Simulation summary

[r²SCAN+U shifted to the HSE06 gap] NaCr(SO4)2 (P-3): refractive index at long wavelengths = 1.68, electronic permittivity = 2.82, refractive index at 589 nm = 1.70, birefringence at long wavelengths = 0.016, birefringence at 589 nm = 0.017, Abbe number = 46
[r2SCAN] Y3In2Al (P4/mmm, tetragonal) (remark: metallic, and in good metals electrons carry most of the heat): bulk over shear modulus = 2.31, longitudinal sound speed = 4.20 km/s, transverse sound speed = 2.20 km/s, mean sound speed = 2.46 km/s, Debye temperature = 249 K, minimum lattice thermal conductivity = 0.55 W/(m K)
[r2SCAN] Pd2Bi (I4/mmm): plasma frequency = 6.72 eV, rms Fermi velocity = 9.07 ×10⁵ m/s, resistivity times mean free path = 10.1 ×10⁻¹⁶ Ω m², lowest plasma frequency = 6.67 eV, highest plasma frequency = 6.81 eV, resistivity times mean free path along best axis = 9.79 ×10⁻¹⁶ Ω m²
[r2SCAN] La3CuAg2In3 (P-62m, hexagonal): interband ε2 (0.5 eV) = 51, interband ε2 (0.75 eV) = 44, interband ε2 (1 eV) = 43, interband ε2 (1.25 eV) = 33, interband ε2 (1.5 eV) = 24, interband ε2 (2 eV) = 21
[r²SCAN+U] Na4LiVCl8 (Cmmm, orthorhombic): magnetisation = 0.070 T
[r²SCAN+U] BaV2F8 (C2/m): mean electron effective mass = 36.00 electron masses
[r2SCAN] AuZn6Ga12 (R-3, rhombohedral): states at the Fermi level = 0.27 per eV per atom
[r2SCAN] Sc5PdGa2 (I4/mcm, tetragonal): electrons per atom (filled shells, Sc 3d) = 1.7, band centre from the Fermi level (filled shells, Sc 3d) = -1.41 eV, electrons per atom (filled shells, Pd 4d) = 9.3, band centre from the Fermi level (filled shells, Pd 4d) = -3.38 eV, electrons per atom (filled shells, Ga 4s) = 1.2, band centre from the Fermi level (filled shells, Ga 4s) = -6.51 eV